DFT (r2SCAN) predicts that Sc₇SnS₅ (space group Cmcm, no. 63) has an elastic constant (C11) of 140 GPa, an elastic constant (C12) of 81.1 GPa, an elastic constant (C13) of 65.6 GPa, an elastic constant (C22) of 137 GPa, an elastic constant (C23) of 70.5 GPa and an elastic constant (C33) of 160 GPa. r²SCAN+rVV10 predicts that Ba₂RhAs (space group P2₁/m, no. 11) has an elastic constant (C46) of 0.2 GPa. DFT (r2SCAN) gives Ca₂CuO₃ (space group Immm, no. 71) an elastic constant (C44) of 112 GPa, an elastic constant (C55) of 48.2 GPa and an elastic constant (C66) of 43.0 GPa. DFT (r2SCAN) predicts that SmRuGe (space group Pnma, no. 62) has an elastic constant (C44) of 60.9 GPa, an elastic constant (C55) of 41.6 GPa and an elastic constant (C66) of 68.9 GPa. r²SCAN+rVV10 predicts that C26H40P2 (space group P-1) has an elastic constant (C24) of 2.0 GPa, an elastic constant (C25) of -1.3 GPa, an elastic constant (C26) of 1.4 GPa, an elastic constant (C34) of 1.3 GPa, an elastic constant (C35) of 0.6 GPa and an elastic constant (C36) of -1.9 GPa. DFT (r2SCAN) predicts that La₂NiPdCu (space group P2₁/m, no. 11) has an elastic constant (C46) of 0.3 GPa. r²SCAN+U gives Cu₂MgMn₄(PO₄)₆ (space group P1, no. 1) an elastic constant (C11) of 135 GPa, an elastic constant (C12) of 80.9 GPa, an elastic constant (C13) of 58.2 GPa, an elastic constant (C22) of 177 GPa, an elastic constant (C23) of 73.4 GPa and an elastic constant (C33) of 121 GPa. r²SCAN+rVV10 predicts that Ba₂GeSe (space group Cmcm, no. 63) has an elastic constant (C44) of 11.5 GPa, an elastic constant (C55) of 40.9 GPa and an elastic constant (C66) of 16.6 GPa. DFT (r2SCAN) predicts that Nb₈Pd (space group Fmmm, no. 69) has an elastic constant (C11) of 244 GPa, an elastic constant (C12) of 131 GPa, an elastic constant (C13) of 168 GPa, an elastic constant (C22) of 263 GPa, an elastic constant (C23) of 148 GPa and an elastic constant (C33) of 248 GPa. DFT (r2SCAN) gives Bi₂O(SO₄)₂ (space group P1̄, no. 2) an elastic constant (C45) of -0.7 GPa, an elastic constant (C46) of 0.2 GPa and an elastic constant (C56) of 0.1 GPa. DFT (r2SCAN) predicts that Sr2NdTaO6 (space group P21/c) has an elastic constant (C11) of 219 GPa, an elastic constant (C12) of 118 GPa, an elastic constant (C13) of 84.4 GPa, an elastic constant (C22) of 235 GPa, an elastic constant (C23) of 78.5 GPa and an elastic constant (C33) of 249 GPa. DFT (r2SCAN) predicts that Ca₂CuF₈ (space group C2/m, no. 12) has an elastic constant (C11) of 128 GPa, an elastic constant (C12) of 25.3 GPa, an elastic constant (C13) of 65.8 GPa, an elastic constant (C22) of 133 GPa, an elastic constant (C23) of 37.0 GPa and an elastic constant (C33) of 147 GPa. DFT (r2SCAN) gives MgPd₅ (space group C2/m, no. 12) an elastic constant (C46) of -22.1 GPa. DFT (r2SCAN) gives SrB₂O₄ (space group Pbcn, no. 60) an elastic constant (C11) of 184 GPa, an elastic constant (C12) of 65.6 GPa, an elastic constant (C13) of 55.9 GPa, an elastic constant (C22) of 262 GPa, an elastic constant (C23) of 28.9 GPa and an elastic constant (C33) of 67.1 GPa. r²SCAN+rVV10 gives GaTeF (space group Pnnm, no. 58) an elastic constant (C44) of 12.7 GPa, an elastic constant (C55) of 27.5 GPa and an elastic constant (C66) of 11.5 GPa. DFT (r2SCAN) predicts that V2NiPd (space group P4/mmm) has an elastic constant (C11) of 219 GPa, an elastic constant (C12) of 169 GPa, an elastic constant (C13) of 142 GPa, an elastic constant (C33) of 336 GPa, an elastic constant (C44) of 129 GPa and an elastic constant (C66) of 152 GPa. DFT (r2SCAN) gives La2HfRh4Ge3 (space group P-4m2) an elastic constant (C11) of 196 GPa, an elastic constant (C12) of 105 GPa, an elastic constant (C13) of 112 GPa, an elastic constant (C33) of 186 GPa, an elastic constant (C44) of 41.6 GPa and an elastic constant (C66) of 66.4 GPa. r²SCAN+rVV10 predicts that C₄H₂₂Cl₃O₁₀Pr (space group P1̄, no. 2) has an elastic constant (C24) of 2.0 GPa, an elastic constant (C25) of -2.8 GPa, an elastic constant (C26) of 0.3 GPa, an elastic constant (C34) of 3.4 GPa, an elastic constant (C35) of -3.4 GPa and an elastic constant (C36) of -4.9 GPa. DFT (r2SCAN) gives Y₃PdSi₃ (space group C2/m, no. 12) an elastic constant (C46) of 5.1 GPa. DFT (r2SCAN) predicts that LuRuO₄ (space group P2₁/c, no. 14) (remark: elastically unstable) has an elastic constant (C44) of 99.5 GPa, an elastic constant (C55) of 68.4 GPa, an elastic constant (C66) of -22.2 GPa, an elastic constant (C15) of 11.3 GPa, an elastic constant (C25) of 20.9 GPa and an elastic constant (C35) of -5.5 GPa. DFT (r2SCAN) predicts that ScNbO₄ (space group I4₁/a, no. 88) (remark: elastically unstable) has an elastic constant (C11) of 345 GPa, an elastic constant (C12) of 141 GPa, an elastic constant (C13) of 74.7 GPa, an elastic constant (C33) of 247 GPa, an elastic constant (C44) of 20.3 GPa and an elastic constant (C66) of -5.4 GPa. DFT (r2SCAN) predicts that GeV₄Se₄S₄ (space group F4̄3m, no. 216) has an elastic constant (C11) of 91.9 GPa, an elastic constant (C12) of 33.1 GPa and an elastic constant (C44) of 44.8 GPa. r²SCAN+rVV10 predicts that Ge₄P₃ (space group R3̄m, no. 166) has an elastic constant (C11) of 155 GPa, an elastic constant (C12) of 41.8 GPa, an elastic constant (C13) of 29.3 GPa, an elastic constant (C33) of 119 GPa, an elastic constant (C44) of 30.7 GPa and an elastic constant (C14) of -4.0 GPa. r²SCAN+rVV10 predicts that C₁₀H₈CdCl₂N₂ (space group C2/c, no. 15) has an elastic constant (C11) of 20.3 GPa, an elastic constant (C12) of 8.6 GPa, an elastic constant (C13) of 14.6 GPa, an elastic constant (C22) of 45.0 GPa, an elastic constant (C23) of 10.1 GPa and an elastic constant (C33) of 24.4 GPa.